Computed values

formula  space group  case  theory  remark  result
wurtzite AlN  P63mc  Hg on Al's site, charge 0, spin 1/2, about C3v symmetry, nucleus: N with 4 Al at 1.89 Å, 2.86 Å from the atom with the most spin, mean of 3 alike  PBEsol on HSE06 geometries  -  ¹⁴N isotropic hyperfine coupling constant 2.02 MHz; axial part b of the ¹⁴N hyperfine interaction (A∥ = a_iso + 2b) 2.20 MHz; ¹⁴N NQCC -0.09 MHz; net spin within the atom's Voronoi cell 0.041 electrons
hexagonal gallium nitride  -  substitutional Sn on the Ga site next to an interstitial H atom, charge +1, spin 1/2, about Cs symmetry, nucleus: N with 3 Ga at 1.95 to 1.96 Å and 1 Sn at 2.07 Å, 2.07 Å from the atom with the most spin, mean of 2 alike  DD-PBE0 on HSE06 geometries  this charge is never the stable one  ¹⁴N isotropic hyperfine coupling constant 27.2 MHz; axial part b of the ¹⁴N hyperfine interaction (A∥ = a_iso + 2b) 5.10 MHz; ¹⁴N NQCC 0.61 MHz; net spin within the atom's Voronoi cell 0.099 electrons
h-boron nitride  No. 194  substitutional Si on the B site, at the measured lattice, charge 0, spin 1/2, about C3v symmetry, nucleus: N with 3 B at 1.45 Å, 3.08 Å from the atom with the most spin  DD-PBE0 on HSE06 geometries  -  ¹⁴N isotropic hyperfine coupling constant 15.7 MHz; axial part b of the ¹⁴N hyperfine interaction (A∥ = a_iso + 2b) 3.76 MHz; ¹⁴N NQCC -0.22 MHz; net spin within the atom's Voronoi cell 0.085 electrons
beta-silicon nitride  No. 176  substitutional Tc on the Si site, charge +1, spin 1, about Cs symmetry, nucleus: N with 2 Si at 1.73 to 1.75 Å and 1 Tc at 1.88 Å, 1.88 Å from the atom with the most spin, mean of 2 alike  HSE06  -  ¹⁴N isotropic hyperfine coupling constant -0.34 MHz; axial part b of the ¹⁴N hyperfine interaction (A∥ = a_iso + 2b) 3.12 MHz; ¹⁴N NQCC -1.79 MHz; quadrupole asymmetry parameter 0.42; net spin within the atom's Voronoi cell 0.137 electrons; local s-channel spin population (PAW-sphere projection) 0.001 electrons